With r2SCAN on r2SCAN+rVV10 geometries, we obtain for a surface Ru atom (bonded to 9 Ru, and to Cl and Si of the adsorbate; 1.2 Å below the adsorbate-free surface's top heavy atom) beside reacted SiH3Cl (split into ClHSi (on O and Ru) and 2 × H (on Ru)) on Ru(0001)-(2×2) with 0.25 ML of O in hcp sites (θ = 0.99 nm⁻²) (remark: other products may be lower) a ground-state Bader charge of Ru of 0.10 e and a Bader atomic charge q(Ru) in the core-hole final state, hole charge counted of -0.19 e.